bare TiC(100), recoil ejection of C from the surface, kick along the outward normal to the C atom, which has 5 C-Ti bonds to the surface and is outermost, 0.75 nm² cell at 0 K by r2SCAN (remark: not checked against measurements) -> energy cost of removing a neutral carbon atom with all atomic positions fixed 9.01 eV
CH2NHC adsorbed on Ni-terminated δ-Ni2Si(100) (axes b < a < c) by rev-vdW-DF2 -> net QTAIM charge on the adsorbate -1.28 e, Δφ on adsorption at 1.05 nm² per adsorbate -0.67 eV, maximum harmonic vibrational wavenumber of the adsorbate 3355 cm^-1
amorphous InGaZnO4 of low density (5.53 g/cm³), Zn atom (bonded to 4 O at 1.89 to 2.07 Å), defect-free, quenched sample 5 by HSE06 on r2SCAN geometries (remark: such values missed their lab check; a learned potential made the glass) -> nuclear quadrupole coupling constant C_Q of ⁶⁷Zn -21.8 MHz
Ti_W–V_Se complex in free-standing monolayer 2H-WSe2 by dielectric-dependent range-separated hybrid r2SCAN (remark: such values missed their lab check) -> ε(0/+) − Ev 0.14 eV, Ec − ε(0/+) 2.44 eV, ε(+1/0) − E_vac -5.63 eV, ε(-/0) − Ev 1.01 eV, Ec − ε(-/0) 1.57 eV, ε(0/-1) − E_vac -4.76 eV